First-principles data

Compound & Space group & Method & Mean Hf-site bond distance (CN = 2) [angstrom] \\
\hline
HfLu4O4Se4 & C2/m & DFT (PBE) & 2.058 \\
HfSnCu2O4 & Cm & rev-vdW-DF2 & 1.993 \\